Calculated properties

Within PBEsol on r²SCAN geometries, the single Shockley stacking fault (3,1) on (0001) in SiC [P63mc] (4H polytype, Zhdanov numbers counted towards the Si face, with 10×10²⁰ free holes per cm³) (remark: not checked against measurements) is found to have a fault energy per unit area of 16.4 mJ/m².
The (111) extrinsic stacking fault in cubic indium arsenide [F4̄3m] was studied in r²SCAN (remark: not checked against measurements), where its fault energy per unit area equals 29.2 mJ/m² and its unrelaxed fault energy equals 29.8 mJ/m².
Within PBEsol on r²SCAN geometries, the intrinsic superlattice stacking fault (S-ISF) on (111) in tetragonal titanium aluminide [P4/mmm] (fault vector 1/6[112̄], 3% compressive strain normal to the plane, including work against the constant stress) (remark: the same calculation in r2SCAN missed its lab check) is found to have a fault energy per unit area of 133 mJ/m².
The (112̄0) IDB* in hexagonal indium nitride [P6₃mc] was studied in r²SCAN (remark: not checked against measurements), where its fault energy per unit area equals 243 mJ/m².
The (110) antiphase boundary in cubic zinc telluride [F4̄3m] (offset in-plane from the ideal structure, biaxially tensile-strained by 2% parallel to the plane) was studied in PBEsol on r²SCAN geometries (remark: not checked against measurements), where its fault energy per unit area equals 1029 mJ/m².
Within PBEsol on r²SCAN geometries, the (0001) I3 (T2) stacking fault in hexagonal cadmium [P6₃/mmc] (remark: not checked against measurements) is found to have a fault energy per unit area of 59.6 mJ/m².
Within r²SCAN, the (110) antiphase boundary in cubic boron nitride [F4̄3m] (offset in-plane from the ideal structure, free-electron density ne = 10×10²⁰/cm³) (remark: not checked against measurements) is found to have a fault energy per unit area of 6143 mJ/m².
The (110) antiphase boundary in cubic rhodium aluminide [Pm3̄m] (R = 1/2[11̄1], after in-plane translation from the ideal configuration, in-plane biaxial strain ε = −2%) was studied in r²SCAN (remark: this method missed its lab check), where its fault energy per unit area equals 695 mJ/m².
Within r²SCAN, the intrinsic stacking fault on (111) in a random diamond-cubic Si0.667Ge0.333 alloy (in the absence of segregation) (remark: this method missed its lab check) is found to have a SFE of 59.0 mJ/m².
The (0001) I3 (T2) stacking fault in hexagonal yttrium [P6₃/mmc] was studied in r²SCAN (remark: not checked against measurements), where its fault energy per unit area equals 132 mJ/m² and its unrelaxed fault energy equals 136 mJ/m².
an intrinsic stacking fault parallel to (111) in randomly alloyed cubic (zinc-blende) In₀.₂₅Ga₀.₇₅P (in the absence of segregation) was studied in r²SCAN (remark: this method missed its lab check), where its SFE equals 35.6 mJ/m².
The intrinsic stacking fault on (111) in GaP [F-43m] (with 2×10²⁰ free holes per cm³) was studied in LDA on r²SCAN geometries (remark: not checked against measurements), where its fault energy per unit area equals 40.3 mJ/m².
Within RPBE on r²SCAN geometries, the hexagonal stacking band of 4 layers on (111) in cubic ruthenium [Fm3̄m] (for the pair of bounding faces) (remark: not checked against measurements) is found to have a fault energy per unit area of -1025 mJ/m².
The (111) extrinsic stacking fault in cubic cadmium selenide [F4̄3m] was studied in LDA on r²SCAN geometries (remark: not checked against measurements), where its fault energy per unit area equals 6.0 mJ/m².
The (110) antiphase boundary in cubic gallium antimonide [F4̄3m] (ε⊥ = −3% (tension positive), energies as enthalpies at the resulting constant normal stress) was studied in r²SCAN (remark: not checked against measurements), where its fault energy per unit area equals 204 mJ/m².
Within PBEsol on r²SCAN geometries, the complex stacking fault on (111) in Cu3Pd [Pm-3m] (with a shift of 1/6[11-2]) (remark: the same calculation in r2SCAN missed its lab check) is found to have a fault energy per unit area of 116 mJ/m².
The intrinsic SF on (111) in cubic silicon [Fd3̄m] (normal strain of +3% across the plane (positive = tensile), σ⊥ held at the resulting value and its work included) was studied in HSE06 on r²SCAN geometries (remark: not checked against measurements), where its fault energy per unit area equals 33.9 mJ/m².
Within r²SCAN, the (0001) intrinsic stacking fault with ...ABABCACA... stacking in hexagonal aluminum nitride [P6₃mc] (normal strain of +3% across the plane (positive = tensile), σ⊥ held at the resulting value and its work included) (remark: not checked against measurements) is found to have a fault energy per unit area of 147 mJ/m².
The (101̄0) IDB* in hexagonal indium phosphide [P6₃mc] was studied in PBEsol on r²SCAN geometries (remark: not checked against measurements), where its fault energy per unit area equals 169 mJ/m².
Within r²SCAN, the intrinsic stacking fault (ISF) on (111) in random fcc Cu₀.₅Au₀.₅ (in the absence of segregation) (remark: this method missed its lab check) is found to have a SFE of 47.9 mJ/m².
The (110) antiphase boundary in cubic boron phosphide [F4̄3m] was studied in r²SCAN (remark: not checked against measurements), where its fault energy per unit area equals 567 mJ/m².
The extrinsic stacking fault on (0001) in Be [P63/mmc] was studied in LDA on r²SCAN geometries (remark: not checked against measurements), where its fault energy per unit area equals 780 mJ/m².
Within LDA on r²SCAN geometries, the (110) antiphase boundary in cubic aluminum arsenide [F4̄3m] (offset in-plane from the ideal structure, free-electron density ne = 2×10²⁰/cm³) (remark: not checked against measurements) is found to have a fault energy per unit area of 881 mJ/m².
The (001) antiphase boundary in cubic Ni-Ga compound Ni₃Ga [Pm3̄m] (fault vector 1/2[110]) was studied in LDA on r²SCAN geometries (remark: the same calculation in r2SCAN missed its lab check), where its fault energy per unit area equals -47.2 mJ/m².
The I1 stacking fault on (0001) in hexagonal zirconium [P6₃/mmc] (biaxially stretched by 2% in the plane) was studied in LDA on r²SCAN geometries (remark: not checked against measurements), where its fault energy per unit area equals 160 mJ/m².
The coherent twin boundary with (111) as the twin plane in cubic Cu-Au compound Cu₃Au [Pm3̄m] (ε∥ = −2% (biaxial, in-plane, tension positive)) was studied in r²SCAN (remark: not checked against measurements), where its fault energy per unit area equals 18.2 mJ/m².
The antiphase boundary on (110) in GaAs [F-43m] (after sliding sideways from the ideal structure, under 2% tensile biaxial strain in the plane) was studied in HSE06 on r²SCAN geometries (remark: not checked against measurements), where its fault energy per unit area equals 464 mJ/m².
Within LDA on r²SCAN geometries, the inclusion of four hexagonally stacked layers on (111) in CdTe [F-43m] (both faces together) (remark: not checked against measurements) is found to have a fault energy per unit area of 29.2 mJ/m².
The intrinsic stacking fault on (111) in ZnSe [F-43m] (with 2×10²⁰ free electrons per cm³) was studied in r²SCAN (remark: not checked against measurements), where its fault energy per unit area equals 21.2 mJ/m².
Within PBEsol on r²SCAN geometries, the (0001) extrinsic stacking fault in hexagonal magnesium [P6₃/mmc] (remark: not checked against measurements) is found to have a fault energy per unit area of 56.5 mJ/m².
The coherent twin boundary through the anions on (111) in TiN [Fm-3m] was studied in PBEsol on r²SCAN geometries (remark: not checked against measurements), where its fault energy per unit area equals 698 mJ/m².
Within LDA on r²SCAN geometries, the prismatic stacking fault on (11-20) in CdS [P63mc] (with a shift of 1/2[1-101]) (remark: not checked against measurements) is found to have a fault energy per unit area of 286 mJ/m².